First-principles data

## low-density amorphous structure of InGaZnO$_{4}$ at 4.75 grams per cubic centimetre, O atom (bonded to 2 Ga and 1 Zn; 3.24 Å from the defect) at interstitial H (charge +1; as a hydroxyl; nearest metals Zn at 2.6 Å, In at 2.6 Å, In at 2.7 Å, Ga at 3.3 Å and Ga at 3.6 Å)
r2SCAN results
remark: not checked against measurements; a learned potential made the glass; includes a lasting rearrangement of the glass; without the cell's charged background, about 0.2 eV higher per unit of positive charge; with the core hole its sign may differ
initial-state chemical shift of the O 1s binding energy from its mean in the defect-free film: 0.37 eV
initial-state O 1s core-level binding energy shift relative to the same atom in the defect-free structure: 0.17 eV